{"compound": "RuAl(110) with 4.0 Cl per nm² on its terrace", "system": "etch step *RuCl3 + *Cl → RuCl4(g) (the Ru is an adatom, and takes Cl from the terrace), 1.00 nm² cell", "method": "r²SCAN+rVV10", "remark": "r2SCAN+rVV10's magnetism here may be an artefact", "ruthenium-chlorine distance in the transition-state geometry, for the bond that forms [Å]": 3.08, "Ru–Cl distance at the saddle point, shorter of two bonds broken by the reaction [Å]": 2.39, "Ru–Cl distance at the saddle point, longer of two bonds broken by the reaction [Å]": 2.60, "r(Al-Cl) at the TS, bond broken [Å]": 2.71, "lower bound on the barrier's imaginary frequency along the reaction coordinate at the transition state [cm-1]": 69}